{"formula": "La2Ru3RhGe4", "sg": "P-4m2", "xc": "DFT-r2SCAN", "Bader partial charge averaged over La sites [e]": 1.60, "Bader partial charge averaged over Ru sites [e]": -0.58, "Bader partial charge averaged over Rh sites [e]": -0.69, "Bader partial charge averaged over Ge sites [e]": -0.19}
{"formula": "warwickite-type MgGaO4B", "xc": "DFT-r2SCAN", "Bader partial charge averaged over Mg sites [e]": 1.77, "Bader partial charge averaged over Ga sites [e]": 2.00, "Bader partial charge averaged over B sites [e]": 2.41, "Bader partial charge averaged over O sites [e]": -1.55}
{"formula": "Zn6Pt4Ba", "sg": "P-6m2", "xc": "DFT-r2SCAN", "Bader partial charge averaged over Ba sites [e]": 1.29, "Bader partial charge averaged over Pt sites [e]": -1.03, "Bader partial charge averaged over Zn sites [e]": 0.48}
{"formula": "TcBa2LiN4", "sg": "P21/m", "xc": "DFT-r2SCAN", "Bader partial charge averaged over Li sites [e]": 0.88, "Bader partial charge averaged over Ba sites [e]": 1.46, "Bader partial charge averaged over Tc sites [e]": 1.90, "Bader partial charge averaged over N sites [e]": -1.42}
{"formula": "Al3O4F", "sg": "Cc", "xc": "DFT-r2SCAN", "Bader partial charge averaged over Al sites [e]": 2.60, "Bader partial charge averaged over O sites [e]": -1.71, "Bader partial charge averaged over F sites [e]": -0.94}
{"formula": "Cu2ZnTiS4", "sg": "I-42m", "xc": "DFT-r2SCAN", "Bader partial charge averaged over Cu sites [e]": 0.57, "Bader partial charge averaged over Zn sites [e]": 0.97, "Bader partial charge averaged over Ti sites [e]": 1.78, "Bader partial charge averaged over S sites [e]": -0.97}
{"formula": "C8H4Br6", "sg": "C2/c", "xc": "r2SCAN+rVV10", "Bader partial charge averaged over C sites [e]": -0.02, "Bader partial charge averaged over H sites [e]": 0.09, "Bader partial charge averaged over Br sites [e]": -0.04}
{"formula": "InBa2AsO", "sg": "P21/m", "xc": "r2SCAN+rVV10", "Bader partial charge averaged over Ba sites [e]": 1.37, "Bader partial charge averaged over In sites [e]": 0.16, "Bader partial charge averaged over As sites [e]": -1.48, "Bader partial charge averaged over O sites [e]": -1.41}
{"formula": "Ga4Y2Ba6O15", "sg": "P2/c", "xc": "DFT-r2SCAN", "Bader partial charge averaged over Ba sites [e]": 1.57, "Bader partial charge averaged over Y sites [e]": 2.21, "Bader partial charge averaged over Ga sites [e]": 1.85, "Bader partial charge averaged over O sites [e]": -1.42}
{"formula": "Ga6ZnCa", "sg": "P4/mmm", "xc": "DFT-r2SCAN", "Bader partial charge averaged over Ca sites [e]": 1.41, "Bader partial charge averaged over Zn sites [e]": -0.17, "Bader partial charge averaged over Ga sites [e]": -0.21}
{"formula": "Y3Ni8Cu", "sg": "R3m", "xc": "DFT-r2SCAN", "Bader partial charge averaged over Y sites [e]": 1.55, "Bader partial charge averaged over Ni sites [e]": -0.56, "Bader partial charge averaged over Cu sites [e]": -0.21}
{"formula": "Cu3Se2Cl2", "sg": "P2/m", "xc": "DFT-r2SCAN", "Bader partial charge averaged over Cu sites [e]": 0.62, "Bader partial charge averaged over Se sites [e]": -0.28, "Bader partial charge averaged over Cl sites [e]": -0.64}
{"formula": "EuAlSn", "sg": "P63/mmc", "xc": "DFT-r2SCAN", "Bader partial charge averaged over Eu sites [e]": 1.22, "Bader partial charge averaged over Al sites [e]": 0.57, "Bader partial charge averaged over Sn sites [e]": -1.79}
{"formula": "Zr2Ru5GaSi2", "sg": "P4/mbm", "xc": "DFT-r2SCAN", "Bader partial charge averaged over Zr sites [e]": 1.72, "Bader partial charge averaged over Ru sites [e]": -1.03, "Bader partial charge averaged over Ga sites [e]": 0.33, "Bader partial charge averaged over Si sites [e]": 0.68}
{"formula": "Zn2CuSc3", "sg": "Cmmm", "xc": "DFT-r2SCAN", "Bader partial charge averaged over Sc sites [e]": 1.47, "Bader partial charge averaged over Cu sites [e]": -1.61, "Bader partial charge averaged over Zn sites [e]": -1.40}
{"formula": "MgFe4P4O16", "sg": "P-1", "xc": "r2SCAN+U", "Bader partial charge averaged over Mg sites [e]": 1.78, "Bader partial charge averaged over Fe sites [e]": 1.77, "Bader partial charge averaged over P sites [e]": 3.86, "Bader partial charge averaged over O sites [e]": -1.52}
{"formula": "PdY2Ge3", "sg": "P6/mmm", "xc": "DFT-r2SCAN", "Bader partial charge averaged over Y sites [e]": 1.72, "Bader partial charge averaged over Pd sites [e]": -1.14, "Bader partial charge averaged over Ge sites [e]": -0.77}
{"formula": "In4Ag4Ba3", "sg": "C2/m", "xc": "DFT-r2SCAN", "Bader partial charge averaged over Ba sites [e]": 1.27, "Bader partial charge averaged over Ag sites [e]": -0.65, "Bader partial charge averaged over In sites [e]": -0.30}
{"formula": "MgCa2Rb3Cl9", "sg": "P-3m1", "xc": "r2SCAN+rVV10", "Bader partial charge averaged over Rb sites [e]": 0.89, "Bader partial charge averaged over Ca sites [e]": 1.58, "Bader partial charge averaged over Mg sites [e]": 1.75, "Bader partial charge averaged over Cl sites [e]": -0.84}
{"formula": "CrTlBrCl2", "sg": "P4/mmm", "xc": "r2SCAN+U+rVV10", "Bader partial charge averaged over Tl sites [e]": 0.77, "Bader partial charge averaged over Cr sites [e]": 1.35, "Bader partial charge averaged over Br sites [e]": -0.66, "Bader partial charge averaged over Cl sites [e]": -0.73}
{"formula": "Th4GeAsTe2", "sg": "P2/m", "xc": "r2SCAN+rVV10", "Bader partial charge averaged over Th sites [e]": 1.68, "Bader partial charge averaged over Ge sites [e]": -2.02, "Bader partial charge averaged over As sites [e]": -1.94, "Bader partial charge averaged over Te sites [e]": -1.38}
{"formula": "AgRu2Sc8", "sg": "Imm2", "xc": "DFT-r2SCAN", "Bader partial charge averaged over Sc sites [e]": 1.27, "Bader partial charge averaged over Ru sites [e]": -3.61, "Bader partial charge averaged over Ag sites [e]": -2.91}
{"formula": "SnGe5Te7", "sg": "Cmc21", "xc": "r2SCAN+rVV10", "Bader partial charge averaged over Sn sites [e]": 0.66, "Bader partial charge averaged over Ge sites [e]": 0.40, "Bader partial charge averaged over Te sites [e]": -0.38}
{"formula": "Cs2GeO3", "sg": "P21/c", "xc": "DFT-r2SCAN", "Bader partial charge averaged over Cs sites [e]": 0.85, "Bader partial charge averaged over Ge sites [e]": 2.38, "Bader partial charge averaged over O sites [e]": -1.36}